{"compound": "guanajuatite (bismuth selenide)", "system": "+0.75% biaxial strain in the (001) plane", "method": "M06-HF", "calculated energy gap [eV]": 5.93, "experimental value": "unstrained Bi2Se3 (R-3m): band gap = 0.3 eV (298 K)"}
{"compound": "La2PdCuSi4", "space_group": "Amm2, orthorhombic", "method": "MACE-MPA-0 (machine-learned potential)", "B_0 [GPa]": 92}
{"compound": "FeCoNi3", "space_group": "Cmcm, orthorhombic", "method": "SOGGA", "net spin moment [μ_B/atom]": 1.26}
{"compound": "TiMo4In", "space_group": "F-43m, cubic", "method": "PET-OMat-S (machine-learned potential)", "remark": "without LO-TO splitting", "highest optical phonon frequency at Γ [cm⁻¹]": 298}
{"compound": "Zr2O", "space_group": "P-3m1, trigonal", "method": "r2SCAN", "cell volume per atom [Å^3/atom]": 16.1}
{"compound": "Ti2Ag3", "space_group": "I4/mmm, tetragonal", "system": "at 15 GPa", "method": "r2SCAN", "net spin moment [μ_B/atom]": 0.41}
{"compound": "Cd2Sn2PSb3", "space_group": "C2, monoclinic", "system": "-2.4% biaxial strain in the (001) plane", "method": "HSE06", "calculated energy gap [eV]": 0.30}
{"compound": "TiNbSn2As2", "space_group": "P4mm, tetragonal", "method": "PET-MAD-S 1.6 (machine-learned potential)", "cell volume per atom [Å^3/atom]": 20.0}